Computed values

| compound | symmetry | system | theory | remark | result |
|---|---|---|---|---|---|
| CaRhGe2 | C2/m | Cu substituting for Rh, 1 in 8 | DFT-PBEsol | - | energy of substitution 0.9 eV |
| SrHF | P4/nmm | (101) surface, 13.3 Å film | LAK | - | conduction band minimum below the vacuum level 1.5 eV |
| Co$_2$HfSi$_2$ | I4/mmm, No. 139 | Ir$_{Hf}$, substituted fraction x = 1/5 | DFT (LDA) | - | N(E) within ~0.4 eV of E$_F$ 0.585 states/eV per atom |
| FePdNi$_4$(100) surface | C2/m, No. 12 | 15.1 Å slab | optPBE-vdW | - | vacuum work function 4.8 eV |
| titanium diselenide(001) surface | Fd$\bar{3}$m, No. 227 | 10.0 Å slab | DFT-r2SCAN | - | IP 5.7 eV |
| Sr$_2$Rh$_4$ZnSn$_3$ | C222, No. 21 | Al$_{Sn}$ (5-fold site), substituted fraction x = 1/9 | DFT-r2SCAN | - | unit-cell parameter a 6.314 Å; unit-cell parameter b 6.310 Å; unit-cell edge length c 10.60 Å; ⟨d$_{NN}$⟩ (dopant site, 5-fold coordination) 2.486 Å; volume change per atom -1.281 % |
| B2 ZrCo | Pm-3m | neutral Zr-on-Co antisite, 32-atom cell | DFT-PBEsol | not the ground state; doubtful: two programs disagree under PBEsol | total spin moment m$_s$ of the cell 2.11 μB; maximum local spin moment 0.765 μB |
| Sc$_4$BiSe$_3$ | Pmmm, No. 47 | Bi$_{Se}^{×}$ (site 1 of 2), supercell of 32 atoms | DFT-HSE06 | - | N(E) within ~0.4 eV of E$_F$ 0.441 states/eV per atom |
| TaSn4Se10 | P-3m1 | Te substituting for Se (site 2 of 5), 1 in 30 | r²SCAN+D3(BJ) | - | unit-cell parameter a 3.770 Å; unit-cell edge length c 31.30 Å; ⟨d$_{NN}$⟩ (dopant site, 3-fold coordination) 2.871 Å; volume change per atom 0.930 % |
| PbGeI$_4$ | C2/m, No. 12 | sheet, N = 2 layers | r²SCAN+rVV10 | doubtful | hole effective mass (harmonic mean over directions) 0.800 mₑ |
| Ca2Sc3Se6 | C2/m | - | DFT-PBEsol | - | incompressibility 56 GPa |
| Ti$_2$FePtSb$_2$ | Fdd2, No. 43 | Si$_{Sb}$, substituted fraction x = 1/8 | vdW-DF-C09 | doubtful: the moment doesn't fit the electron count, so bands are partly filled on this k-mesh | total spin moment m$_s$ of the cell 0.869 μB; maximum local spin moment 0.469 μB |
| Pb$_8$S$_4$Se$_3$Te | P$\bar{1}$, No. 2 | Vac$_{Pb}^{×}$ (site 3 of 4), pure-element reservoirs, 32-atom supercell | r²SCAN+rVV10+SOC | doubtful: it includes the strain energy of another functional's geometry | defect formation energy 2.4 eV |
| Mg$_8$PSe$_7$ | Immm, No. 71 | close dopant pair | revPBE0 | doubtful: it includes the strain energy of another functional's geometry | pair binding energy (negative = bound) -0.727 eV |
| Ni$_5$Cu$_3$In$_4$ | P3m1, No. 156 | Pb$_{In}$ (next to 3 Cu, 3 In and 8 Ni), substituted fraction x = 1/12 | DFT-r2SCAN | - | N(E) within ~0.4 eV of E$_F$ 0.540 states/eV per atom |
| Co$_4$Pd$_5$PtNi$_2$ | P1, No. 1 | - | DFT-HSE06 | doubtful: it includes the strain energy of another functional's geometry | mixing enthalpy with respect to Cm Co$_2$Pd$_3$Ni and Cm Co$_2$Pt$_3$Ni 3.427 meV/atom |